Simulation summary

TiNb2MoS8 [Imm2], at 1.5 GPa | rev-vdW-DF2 | atomic volume 18.2 A^3/atom
FeAu2Ga [Fm-3m] | DFT (r2SCAN) (remark: not the ground state) | total magnetic moment per atom 0.80 Bohr magnetons per atom
CaScMn2Ge2 [P-3m1], spins parallel | DFT-PBEsol | atomic volume 18.4 A^3/atom
Pt3Ag5 [Cmmm], +4.5% shear strain between [100] and [010] | PET-MAD-S 1.6 (machine-learned potential) | energy difference ΔE with respect to the unstrained lattice 6.054 meV/atom | shearing stress (τ) 2.694 GPa
Pd4Zn3Al [I4/mmm] | DFT (r2SCAN) | atomic volume 14.0 A^3/atom
Sn6GeSi5 [P3m1] | hybrid DFT (HSE06) | theoretical E_g 0.00 eV
VTe2 (vanadium ditelluride) [P-6m2], on the lattice of MoTe2 | PBEsol+DMFT | maximum dynamically screened moment of a d shell in the paramagnetic state 0.791 μ_B | max. instantaneous d moment 2.010 μ_B | ratio of the quasiparticle effective mass to the band mass 1.815
YZnAl [P63/mmc], -1.2% biaxial strain in the (0001) plane | DFT-PBEsol (remark: doubtful: the average over energy may be far from the value at the Fermi level itself, and can even change the other way) | DOS within ~0.2 eV of E_F 0.580 states/eV per atom
AuPd3 [Cmmm], at 3 GPa | hybrid DFT (HSE06) | DOS within ~0.2 eV of E_F 0.972 states/eV per atom | Fermi velocity averaged over the Fermi surface 3.649 10⁵ m/s
PbO2 (lead(IV) oxide) [Fm-3m], at 3 GPa | hybrid DFT (HSE06) | theoretical E_g 0.00 eV; vs observed: PbO2 (β, P42/mnm) at ambient pressure: optical gap = 1.7 eV
TaW2C2 [R-3m] | MACE-MPA-0 (machine-learned potential) | polycrystalline shear modulus in the Voigt-Reuss-Hill approximation 143.8 GPa | VRH-averaged elastic modulus E 378.2 GPa | elastic stiffness c11 509.4 GPa | elastic stiffness c12 213.0 GPa | elastic stiffness c13 272.8 GPa | elastic stiffness c33 545.6 GPa
Au2Ga2Se3S [Fmm2] | DFT-PBEsol | atomic volume 31.2 A^3/atom
Cs3NbO4 [Imm2], +1.5% biaxial strain in the (001) plane | DFT-PBEsol | conduction-band effective mass 0.53 m₀
MoCr5 [Cmmm] | SevenNet-l3i5 (machine-learned potential) | atomic volume 12.3 A^3/atom
Ir3GaB [R-3m] | DFT (r2SCAN) | DOS within ~0.2 eV of E_F 0.689 states/eV per atom
CoFe [Pnma] | DFT (r2SCAN) | heat of formation 0.01 eV per atom